Simulation summary

Q: What does r2SCAN on HSE06 geometries give for a Co dopant on a Hf site in monoclinic hafnium(IV) oxide (space group P2₁/c) (charge 0, spin 5/2, about C1 symmetry, nucleus: Co with 6 O at 1.85 to 2.14 Å, part of the defect and with the most spin) (remark: a lower, rearranged state exists)?
A: The site spin magnetisation (Voronoi-cell integration) is 3.109 electrons.

Task: estimate the r2SCAN on HSE06 geometries result for a N dopant on an O site in bixbyite yttrium sesquioxide (charge +2, spin 1/2, about C1 symmetry, nucleus: Y with 5 O at 2.20 to 2.27 Å and 1 N at 2.30 Å, 2.3 Å from the atom with the most spin).
Answer: site spin magnetisation (Voronoi-cell integration) -0.006 electrons

Task: estimate the PBEsol on HSE06 geometries result for substitutional Mn in diamond cubic elemental silicon (charge +1, spin 1, about Td symmetry, nucleus: Si with 4 Si at 2.36 Å, 5.95 Å from the atom with the most spin, mean of 12 alike) (remark: may be spin-contaminated).
Answer: site spin magnetisation (Voronoi-cell integration) -0.014 electrons

Q: What does DD-PBE0 on HSE06 geometries give for a pair made of a P dopant on a Si site and a vacancy on the Si sublattice in 4H-carborundum (4H polytype, charge -2, spin 1/2, on the hexagonal site of Si and the quasi-cubic site of Si, about C1 symmetry, nucleus: Si with 4 C at 1.83 to 1.91 Å, 1.83 Å from the atom with the most spin, the lower in isotropic coupling's size of 2 such)?
A: The site spin magnetisation (Voronoi-cell integration) is 0.006 electrons.

Task: estimate the PBEsol on HSE06 geometries result for a pair made of a N dopant on an O site and a N dopant on an O site in α-quartz silicon(IV) oxide (space group P3₂21) (charge +1, spin 1/2, about C1 symmetry, nucleus: Si with 3 O at 1.58 to 1.61 Å and 1 N at 1.81 Å, 1.81 Å from the atom with the most spin).
Answer: site spin magnetisation (Voronoi-cell integration) 0.007 electrons

Task: estimate the HSE06 result for Sn on Si's site in Si2N2O (space group Cmc21) (charge -1, spin 1/2, about C1 symmetry, nucleus: Sn with 1 O at 2.02 Å and 3 N at 2.05 to 2.11 Å, part of the defect and with the most spin) (remark: this charge is never the stable one).
Answer: site spin magnetisation (Voronoi-cell integration) 0.441 electrons, s contribution to the site's PAW-sphere spin magnetisation 0.267 electrons, atomic p spin population ρp (PAW sphere) 0.086 electrons, d contribution to the site's PAW-sphere spin magnetisation 0.027 electrons and f-orbital spin population in the atom's PAW sphere 0.013 electrons

Q: What does r2SCAN on HSE06 geometries give for Cr on Ga's site in InGaZnO4 (space group P2/m) (Ga and Zn ordered in rows, charge +1, spin 1, about Cs symmetry, nucleus: Cr with 5 O at 1.75 to 2.09 Å, part of the defect and with the most spin)?
A: The site spin magnetisation (Voronoi-cell integration) is 1.904 electrons.

Q: What does DD-PBE0 on HSE06 geometries give for a N dopant on a Si site in zinc blende Si₀.₅Ge₀.₅ (an ordered alloy, charge 0, spin 1/2, about Td symmetry, nucleus: Ge with 4 Si at 2.40 Å, 5.71 Å from the atom with the most spin, mean of 12 alike)?
A: The site spin magnetisation (Voronoi-cell integration) is 0.000 electrons.